With PET-OMat-S (machine-learned potential), we obtain for Hf3TiSn8 (P422) a shear modulus (Hill average) of 27.96 GPa, a Young's modulus (Hill average) of 72.41 GPa, a highest zone-centre vibration of the computed cell of 225.7 cm⁻¹, a Poisson's ratio (Hill average) of 0.295, a longitudinal speed of sound in a polycrystal of 3.337 km/s and a transverse speed of sound in a polycrystal of 1.800 km/s.
With SevenNet-0 (machine-learned potential), we obtain for gallium niobate (F-43m) a shear modulus (Hill average) of 15.21 GPa, a Young's modulus (Hill average) of 42.96 GPa, an elastic constant C11 of 93.84 GPa, an elastic constant C12 of 75.12 GPa, an elastic constant C44 of 21.07 GPa and a Poisson's ratio (Hill average) of 0.412.
Calculations on Mg2PbO4 (Fd-3m) with PBEsol yield a shear modulus (Hill average) of 50.40 GPa, a Young's modulus (Hill average) of 134.4 GPa, an elastic constant C11 of 166.3 GPa, an elastic constant C12 of 118.8 GPa and an elastic constant C44 of 82.99 GPa.
Calculations on Cs1 La2 O4 Rb1 (P-6m2) with SevenNet-0 (machine-learned potential) yield a shear modulus (Hill average) of 25.19 GPa, a Young's modulus (Hill average) of 66.59 GPa, an elastic constant C11 of 129.2 GPa, an elastic constant C12 of 57.63 GPa, an elastic constant C13 of 27.94 GPa and an elastic constant C33 of 92.57 GPa.